compound  space group  case  method  remark  result
TiMo7  P4/mmm  ε_biax = -3% in the (001) plane, all other strains zero  WC  -  calculated band gap 0.00 eV
SrCaPt2Ga4  Amm2  -  PET-OMat-S (machine-learned potential)  -  atomic volume 20.9 Å3/atom
CaAl2O4  P21/m  uniaxial [100] strain of +2.4%  DFT-PBEsol  without LO-TO splitting  top zone-centre optical mode 744 cm^-1
Ti2WCu  Fm-3m  -  PET-OMat-S (machine-learned potential)  -  isotropic aggregate V_P 4.831 km s⁻¹; aggregate shear-wave velocity V_S 2.393 km s⁻¹; elastic-constant Debye temperature T_D 322.8 K
ordered In0.25Al0.75N  Pm  -  DFT-r2SCAN  -  atomic volume 11.6 Å3/atom
CuC2N3  Cmcm  -  MS1  -  calculated smallest direct gap 2.447 eV
Hf2SnPtSe8  P2/m  +1.2% uniaxial strain along [100]  SCAN+rVV10  -  density of states N(E) averaged over approximately E_F ± 0.4 eV 0.219 states/eV per atom
ZrAuGa  F-43m  -  DFT-r2SCAN  -  atomic volume 20.5 Å3/atom